Calculated properties

Compound, Symmetry, System, measured, Functional, Remark, Result
Pb2SiGe3, P3m1, -, -, GGA-PBEsol, -, average volume per atom 27.9 Å3/atom
Bi2 O6 Sr1, "P-31m, trigonal", -, -, HSE06, -, calculated lowest direct bandgap 2.913 eV
Ca2 Cd1 Cu1 Ga6, "C222, orthorhombic", -, -, PBEsol+D3(BJ), -, formation energy -0.41 eV atom⁻¹
Mg1 S2 Zn1, "R3m, rhombohedral", -, -, PBEsol on HSE06 bands with spin–orbit coupling, -, isotropic average of the electron mobility at T = 300 K 316.9 cm²/Vs; basal-plane component of the electron mobility tensor at 300 K 329.4 cm²/Vs; μ_e along c at 300 K 291.9 cm²/Vs; directionally averaged hole mobility at 300 K 21.03 cm²/Vs; in-plane (ab) hole mobility at 300 K 27.16 cm²/Vs; c-axis μ_p at 300 K 8.757 cm²/Vs
Ag2 Te1 Y2, "P-6m2, hexagonal", -, -, HSE06, -, minimum optical phonon frequency ω_min at the Γ point (imaginary modes negative) 43.42 cm^-1
Ca1 H1 O2 V1, "P4/mmm, tetragonal", -, -, BLYP, not the ground state; doubtful, minimum optical phonon frequency ω_min at the Γ point (imaginary modes negative) 143.8 cm^-1
Al6 B1 P7, "R3m, rhombohedral", -, -, PET-OMat-S (machine-learned potential), -, Voigt–Reuss–Hill shear modulus 47.87 GPa; VRH-averaged elastic modulus E 121.3 GPa; elastic modulus C11 151.0 GPa; elastic modulus C12 54.93 GPa; elastic modulus C13 46.46 GPa; elastic modulus C33 187.5 GPa
Sr2CuPdCl8, Fmmm, -, -, GGA-PBEsol, not the ground state, Voigt–Reuss–Hill shear modulus 12.64 GPa; VRH-averaged elastic modulus E 34.25 GPa; highest phonon frequency at q = 0 for the cell used in the calculation 322.1 cm^-1; excess enthalpy over a mechanical mixture of I4/mcm SrCuCl4 and I4/mcm SrPdCl4 -0.101 meV per atom; isotropic Poisson ratio (VRH) 0.354; v_L (polycrystal) 3.963 km/s
GeGaSbSe, P3m1, -, -, r2SCAN+D3(BJ), -, cell length a 3.957 Å; c 8.043 Å; density 5.224 g cm⁻³; ⟨d_NN⟩ 2.490 Å
Ni2 Pt2 W1, "C2/m, monoclinic", -, -, HSE06, -, Debye characteristic temperature from elastic data 353.1 K
Ba1 O6 Pt2 Zn1, "Amm2, orthorhombic", -, -, TASK, -, electron band mass 1.21 m0
calcium oxide (CaO), "P63/mmc, hexagonal", -0.75% biaxial strain parallel to (0001), "unstrained CaO (rock-salt, Fm-3m): band gap = 7.09 eV", LDA, -, calculated electronic band gap 3.06 eV
Al3 As4 Ga2 P1, "Imm2, orthorhombic", pressure: 0.5 GPa, -, PBEsol+D3, -, calculated lowest direct bandgap 1.389 eV
Al3 Ga2 Sb5, "Imm2, orthorhombic", -, -, GGA-PBEsol, -, bulk elastic modulus 53 GPa
Cu3 Ir3 V2, "P-6m2, hexagonal", -, -, HSE06, doubtful: it includes the strain energy of another functional's geometry, formation energy -0.24 eV atom⁻¹
strontium metavanadate (SrV2O6), "C2/m, monoclinic", +1.6% biaxial strain parallel to (010), -, r²SCAN, -, cell length a 9.445 Å; cell length b 3.620 Å; c 7.514 Å; density 3.912 g cm⁻³; ⟨d_NN⟩ 1.800 Å; longest Sr–X distance (X = first-shell neighbor) 2.496 Å